| Formula | Case | Method | Remark | Result |
|---|---|---|---|---|
| amorphous In-Zn oxide (In:Zn = 1:2) | O atom (bonded to 2 In and 2 Zn; 3.74 Å from the defect) at an O vacancy holding two H (charge +2; as one H on metal and a hydroxyl; the missing O was bonded to 1 In and 3 Zn; nearest metals Zn at 1.9 Å, Zn at 2.0 Å, In at 2.2 Å, Zn at 2.2 Å and Zn at 2.8 Å) | DFT (r2SCAN) | such values missed their lab check; a learned potential made the glass | quadrupole coupling C_Q of ¹⁷O -2.01 MHz; field-gradient asymmetry η 0.72 |
| amorphous gallium-zinc oxide (1:5 Ga:Zn) | O atom (bonded to 4 Zn; 2.89 Å from the defect) at an O vacancy (charge 0; the missing O was bonded to 1 Ga and 2 Zn; nearest metals Ga at 1.5 Å, Zn at 1.5 Å, Zn at 1.8 Å, Ga at 3.1 Å and Zn at 3.2 Å) | HSE06 on r2SCAN geometries | such values missed their lab check; a learned potential made the glass | quadrupole coupling C_Q of ¹⁷O 3.33 MHz |
| amorphous In-Ga-Zn-O (In:Ga:Zn = 5:1:6) | O atom (bonded to 1 In, 1 Ga and 2 Zn at 1.89 to 2.20 Å), defect-free, quenched sample 7 | r2SCAN with semicore states | such values missed their lab check; a learned potential made the glass | quadrupole coupling C_Q of ¹⁷O -1.94 MHz |
| amorphous In-Ga oxide (In:Ga = 1:1) | O atom (bonded to 1 In and 2 Ga; to 1 In and 3 Ga without the defect; 1.57 Å from the defect) at an O vacancy (charge +2; the missing O was bonded to 3 Ga; nearest metals Ga at 2.2 Å, Ga at 2.2 Å, Ga at 2.8 Å, Ga at 2.9 Å and Ga at 3.5 Å) | DFT (r2SCAN) | such values missed their lab check; a learned potential made the glass | quadrupole coupling C_Q of ¹⁷O 5.56 MHz; field-gradient asymmetry η 0.38 |
| amorphous In-Ga-Zn-O (In:Ga:Zn = 3:2:1) | O atom (neighbours Zn at 2.04 Å (which has 4 O), Zn at 2.05 Å (3 O), In at 2.06 Å (6 O), In at 2.13 Å (6 O); 3.56 Å from the defect) at an O vacancy holding one H (charge -1; as H on metal; the missing O was bonded to 1 In, 1 Ga and 1 Zn; nearest metals In at 1.9 Å, Ga at 2.0 Å, Zn at 2.4 Å, In at 2.5 Å and Ga at 3.0 Å) | HSE06 on r2SCAN geometries | such values missed their lab check; a learned potential made the glass; it may ionize in a larger cell; metals trap two of the electrons, and in HSE06 such forms are almost never as stable as charge +1; includes a lasting rearrangement of the glass | quadrupole coupling C_Q of ¹⁷O 3.47 MHz; field-gradient asymmetry η 0.75 |
| amorphous indium-zinc oxide (1:3 In:Zn) | O atom (bonded to 4 Zn; 3.40 Å from the defect) at an O vacancy (charge +2; the missing O was bonded to 4 Zn; nearest metals Zn at 1.9 Å, Zn at 2.1 Å, Zn at 2.4 Å, Zn at 2.9 Å and Zn at 2.9 Å) | LAK on r2SCAN geometries | such values missed their lab check; a learned potential made the glass | quadrupole coupling C_Q of ¹⁷O 1.73 MHz |
| amorphous gallium-zinc oxide (5:1 Ga:Zn) | O atom (bonded to 2 Ga and 2 Zn at 1.85 to 2.48 Å), defect-free, quenched sample 6 | LAK on r2SCAN geometries | such values missed their lab check; a learned potential made the glass | quadrupole coupling C_Q of ¹⁷O 4.60 MHz |
| amorphous In-Zn oxide (In:Zn = 1:5) | O atom (bonded to 2 In and 2 Zn; 2.95 Å from the defect) at an O vacancy (charge 0; the missing O was bonded to 4 Zn; nearest metals Zn at 1.6 Å, Zn at 1.7 Å, Zn at 1.8 Å, Zn at 2.5 Å and In at 3.0 Å) | HSE06 on r2SCAN geometries | such values missed their lab check; a learned potential made the glass; it may ionize in a larger cell; the sign means little, as η is near 1 | quadrupole coupling C_Q of ¹⁷O 2.80 MHz |
| amorphous In-Ga-Zn-O (In:Ga:Zn = 1:4:1) | O atom (bonded to 2 Ga and 1 Zn; 3.28 Å from the defect) at an O vacancy (charge +2; the missing O was bonded to 2 Ga and 1 Zn; nearest metals Zn at 2.0 Å, Ga at 2.4 Å, Ga at 3.0 Å, Zn at 3.5 Å and In at 3.6 Å) | DFT (r2SCAN) | such values missed their lab check; a learned potential made the glass | quadrupole coupling C_Q of ¹⁷O 6.27 MHz; field-gradient asymmetry η 0.66 |
| amorphous In-Ga oxide (In:Ga = 1:5) | O atom (neighbours Ga at 1.79 Å (which has 4 O), In at 2.00 Å (4 O); 2.5 Å from the defect) at an O vacancy (charge +2; the missing O was bonded to 4 Ga; nearest metals Ga at 2.2 Å, Ga at 2.3 Å, Ga at 3.1 Å, Ga at 3.1 Å and Ga at 3.1 Å) | LAK on r2SCAN geometries | such values missed their lab check; a learned potential made the glass; includes a lasting rearrangement of the glass | quadrupole coupling C_Q of ¹⁷O -5.84 MHz; field-gradient asymmetry η 0.68 |
| amorphous gallium-zinc oxide (2:1 Ga:Zn) | O atom (bonded to 1 Ga and 3 Zn; 3.44 Å from the defect) at interstitial H (charge +1; as a hydroxyl; nearest metals Ga at 2.3 Å, Zn at 2.6 Å, Zn at 2.6 Å, Ga at 3.1 Å and Zn at 3.1 Å) | HSE06 on r2SCAN geometries | such values missed their lab check; a learned potential made the glass | quadrupole coupling C_Q of ¹⁷O 3.68 MHz |
| amorphous In-Ga-Zn-O (In:Ga:Zn = 10:1:1) | O atom (bonded to 3 In; 3.51 Å from the defect) at interstitial H (charge +1; as a hydroxyl; nearest metals Zn at 2.5 Å, In at 2.8 Å, In at 2.9 Å, In at 2.9 Å and In at 3.0 Å) | LAK on r2SCAN geometries | such values missed their lab check; a learned potential made the glass | quadrupole coupling C_Q of ¹⁷O 3.23 MHz |
| amorphous In-Ga-Zn-O (In:Ga:Zn = 1:1:4) | O atom (bonded to 1 In and 3 Zn; 2.94 Å from the defect) at an O vacancy (charge 0; the missing O was bonded to 1 Ga and 2 Zn; nearest metals Ga at 1.5 Å, Zn at 1.7 Å, Zn at 2.2 Å, Zn at 3.1 Å and Zn at 3.2 Å) | LAK on r2SCAN geometries | such values missed their lab check; a learned potential made the glass | quadrupole coupling C_Q of ¹⁷O -1.85 MHz |
| amorphous gallium-zinc oxide (1:2 Ga:Zn) | O atom (bonded to 1 Ga and 2 Zn; 2.83 Å from the defect) at an O vacancy (charge 0; the missing O was bonded to 2 Ga and 1 Zn; nearest metals Zn at 1.5 Å, Ga at 1.9 Å, Ga at 2.4 Å, Ga at 2.9 Å and Zn at 3.2 Å) | DFT (r2SCAN) | such values missed their lab check; a learned potential made the glass; includes a lasting rearrangement of the glass | quadrupole coupling C_Q of ¹⁷O 4.80 MHz; field-gradient asymmetry η 0.30 |
| amorphous indium-gallium oxide (3:1 In:Ga) | O atom (bonded to 4 In; 2.59 Å from the defect) at interstitial H (charge -1; as H on metal; nearest metals In at 1.9 Å, In at 2.0 Å, Ga at 2.7 Å, In at 3.2 Å and In at 3.2 Å) | HSE06 on r2SCAN geometries | such values missed their lab check; a learned potential made the glass; usually not the lowest form at this charge; includes a lasting rearrangement of the glass | quadrupole coupling C_Q of ¹⁷O 2.66 MHz |
| amorphous In-Ga-Zn oxide (In:Ga:Zn = 2:1:2) | O atom (bonded to 2 Ga and 1 Zn; 3.03 Å from the defect) at interstitial H (charge -1; as a hydroxyl; nearest metals Ga at 2.3 Å, Ga at 2.5 Å, Ga at 2.6 Å, Zn at 2.6 Å and In at 2.6 Å) | HSE06 on r2SCAN geometries | such values missed their lab check; a learned potential made the glass; metals trap two of the electrons, and in HSE06 such forms are almost never as stable as charge +1; includes a lasting rearrangement of the glass | quadrupole coupling C_Q of ¹⁷O 5.58 MHz |
| amorphous indium-gallium oxide (2:1 In:Ga) | O atom (bonded to 3 In and 1 Ga; 3.59 Å from the defect) at an O vacancy (charge +2; the missing O was bonded to 4 In; nearest metals In at 2.2 Å, In at 2.3 Å, In at 2.3 Å, In at 2.5 Å and In at 3.6 Å) | LAK on r2SCAN geometries | such values missed their lab check; a learned potential made the glass | quadrupole coupling C_Q of ¹⁷O 1.63 MHz |
| amorphous InGaZnO₄ quenched at 3 K/ps | O atom (bonded to 1 In, 1 Ga and 1 Zn; 3.25 Å from the defect) at an O vacancy (charge +2; the missing O was bonded to 1 In, 1 Ga and 1 Zn; nearest metals In at 2.1 Å, Ga at 2.4 Å, Zn at 2.7 Å, Ga at 3.6 Å and Ga at 3.7 Å) | DFT (r2SCAN) | such values missed their lab check; a learned potential made the glass; includes a lasting rearrangement of the glass | quadrupole coupling C_Q of ¹⁷O -5.07 MHz; field-gradient asymmetry η 0.84 |
| amorphous In-Ga-Zn oxide (In:Ga:Zn = 1:1:2) | O atom (bonded to 2 In and 1 Zn at 1.89 to 2.13 Å), defect-free, quenched sample 8 | LAK on r2SCAN geometries | such values missed their lab check; a learned potential made the glass | quadrupole coupling C_Q of ¹⁷O 3.50 MHz |
| amorphous gallium-zinc oxide (1:1 Ga:Zn) | O atom (bonded to 3 Ga and 1 Zn at 1.88 to 2.18 Å), defect-free, quenched sample 6 | r2SCAN with semicore states | such values missed their lab check; a learned potential made the glass | quadrupole coupling C_Q of ¹⁷O 3.65 MHz |
| amorphous indium-zinc oxide (2:1 In:Zn) | O atom (neighbours Zn at 2.16 Å (which has 5 O), In at 2.27 Å (6 O), In at 2.28 Å (5 O), In at 2.28 Å (5 O), In at 2.34 Å (5 O); 2.38 Å from the defect) at an O vacancy holding one H (charge +1; as H on metal; the missing O was bonded to 3 In; nearest metals In at 2.0 Å, In at 2.3 Å, In at 2.4 Å, In at 3.1 Å and In at 3.2 Å) | DFT (r2SCAN) | such values missed their lab check; a learned potential made the glass; the structure isn't a minimum in HSE06; the sign means little, as η is near 1 | quadrupole coupling C_Q of ¹⁷O 1.79 MHz; field-gradient asymmetry η 0.96 |
| amorphous indium-gallium oxide (1:2 In:Ga) | O atom (bonded to 1 In and 2 Ga at 1.84 to 2.13 Å), defect-free, quenched sample 6 | r2SCAN with semicore states | such values missed their lab check; a learned potential made the glass | quadrupole coupling C_Q of ¹⁷O 5.20 MHz |
| amorphous indium-zinc oxide (5:1 In:Zn) | O atom (bonded to 1 In and 2 Zn; 3.14 Å from the defect) at an O vacancy with one H 3.4 Å away (charge -1; as H on metal; the missing O was bonded to 3 In and 1 Zn; the metals nearest to the vacant site are In at 1.7 Å, In at 2.0 Å, In at 2.4 Å, In at 2.5 Å and Zn at 3.7 Å) | DFT (r2SCAN) | such values missed their lab check; a learned potential made the glass; the structure isn't a minimum in HSE06; it may ionize in a larger cell; metals trap two of the electrons, and in HSE06 such forms are almost never as stable as charge +1 | quadrupole coupling C_Q of ¹⁷O 3.91 MHz; field-gradient asymmetry η 0.35 |
| amorphous In-Ga-Zn-O (In:Ga:Zn = 3:1:1) | O atom (bonded to 3 In and 1 Zn; 3.07 Å from the defect) at an O vacancy with one H 2.2 Å away (charge -1; as H on metal; the missing O was bonded to 2 In and 1 Zn; the metals nearest to the vacant site are In at 1.6 Å, Zn at 1.7 Å, In at 2.4 Å, Ga at 3.3 Å and In at 3.5 Å) | LAK on r2SCAN geometries | such values missed their lab check; a learned potential made the glass; it may ionize in a larger cell; metals trap two of the electrons, and in HSE06 such forms are almost never as stable as charge +1 | quadrupole coupling C_Q of ¹⁷O -1.76 MHz |
| amorphous In-Ga-Zn-O (In:Ga:Zn = 2:1:3) | O atom (bonded to 4 Zn; 2.43 Å from the defect) at an O vacancy holding two H (charge 0; as two H on metals; the missing O was bonded to 2 In and 2 Zn; nearest metals In at 2.2 Å, In at 2.2 Å, Zn at 2.4 Å, Zn at 3.1 Å and Zn at 3.1 Å) | DFT (r2SCAN) | such values missed their lab check; a learned potential made the glass | quadrupole coupling C_Q of ¹⁷O 2.70 MHz; field-gradient asymmetry η 0.17 |
| amorphous In-Ga-Zn-O (In:Ga:Zn = 2:3:1) | O atom (bonded to 2 Ga and 1 Zn at 1.84 to 1.94 Å), defect-free, quenched sample 3 | r2SCAN with semicore states | such values missed their lab check; a learned potential made the glass | quadrupole coupling C_Q of ¹⁷O 4.41 MHz |
| amorphous In-Ga-Zn-O (In:Ga:Zn = 1:3:6) | O atom (bonded to 1 In and 3 Zn; 3.98 Å from the defect) at an O vacancy holding two H (charge +2; as one H on metal and a hydroxyl; the missing O was bonded to 2 Ga and 1 Zn; nearest metals Ga at 1.8 Å, Ga at 1.9 Å, Zn at 2.6 Å, Zn at 3.2 Å and Ga at 3.4 Å) | LAK on r2SCAN geometries | such values missed their lab check; a learned potential made the glass | quadrupole coupling C_Q of ¹⁷O 2.06 MHz |
| amorphous In-Ga-Zn-O (In:Ga:Zn = 1:2:1) | O atom (bonded to 1 In, 1 Ga and 1 Zn; 2.53 Å from the defect) at interstitial H (charge -1; as a hydroxyl; nearest metals Ga at 2.3 Å, Ga at 2.3 Å, Zn at 2.8 Å, Zn at 3.0 Å and In at 3.0 Å) | HSE06 on r2SCAN geometries | such values missed their lab check; a learned potential made the glass; metals trap two of the electrons, and in HSE06 such forms are almost never as stable as charge +1; includes a lasting rearrangement of the glass | quadrupole coupling C_Q of ¹⁷O 5.39 MHz |
| glassy In₂O₃ | O atom (bonded to 3 In; to 4 In without the defect; 2.95 Å from the defect) at interstitial H (charge -1; as a hydroxyl; nearest metals In at 2.6 Å, In at 2.7 Å, In at 2.7 Å, In at 2.8 Å and In at 2.9 Å) | HSE06 on r2SCAN geometries | such values missed their lab check; a learned potential made the glass; it may ionize in a larger cell; metals trap two of the electrons, and in HSE06 such forms are almost never as stable as charge +1; includes a lasting rearrangement of the glass | quadrupole coupling C_Q of ¹⁷O 5.33 MHz |
| glassy Ga₂O₃ | O atom (bonded to 3 Ga; 3.20 Å from the defect) at interstitial H (charge -1; as H on metal; nearest metals Ga at 1.5 Å, Ga at 2.5 Å, Ga at 2.8 Å, Ga at 3.0 Å and Ga at 3.2 Å) | LAK on r2SCAN geometries | such values missed their lab check; a learned potential made the glass; usually not the lowest form at this charge; includes a lasting rearrangement of the glass | quadrupole coupling C_Q of ¹⁷O 4.99 MHz |
| amorphous indium-zinc oxide (1:1 In:Zn) | O atom (bonded to 2 In and 1 Zn; to 3 In and 1 Zn without the defect; 1.62 Å from the defect) at an O vacancy holding two H (charge +2; as one H on metal and a hydroxyl; the missing O was bonded to 2 In and 2 Zn; nearest metals Zn at 1.9 Å, In at 2.1 Å, Zn at 2.6 Å, In at 3.0 Å and In at 3.6 Å) | HSE06 on r2SCAN geometries | such values missed their lab check; a learned potential made the glass | quadrupole coupling C_Q of ¹⁷O 3.19 MHz |
| amorphous In-Ga-Zn-O (In:Ga:Zn = 4:1:1) | O atom (bonded to 1 In, 1 Ga and 1 Zn at 1.83 to 2.09 Å), defect-free, quenched sample 7 | r2SCAN with semicore states | such values missed their lab check; a learned potential made the glass | quadrupole coupling C_Q of ¹⁷O 4.61 MHz |